DFT results

Experimentally, Pt (Fm-3m) has a C11 of 347 GPa (fcc) and a C12 of 251 GPa (cubic, single crystal, 298 K). We ran PBE on platinum (Fm-3m, no. 225) and found that its elastic stiffness constant C11 is 340.8 GPa, its elastic stiffness constant C12 is 195.3 GPa, its elastic stiffness constant C13 is 227.4 GPa and its elastic stiffness constant C33 is 291.4 GPa.
We ran PBE on MoAl₂ (I4/mmm, no. 139) (remark: doubtful: the cell is unstable against strain in DFT) and found that its elastic stiffness constant C11 is 105.0 GPa, its elastic stiffness constant C12 is 198.9 GPa, its elastic stiffness constant C13 is 105.4 GPa, its elastic stiffness constant C33 is 209.4 GPa and its elastic stiffness constant C44 is 81.82 GPa.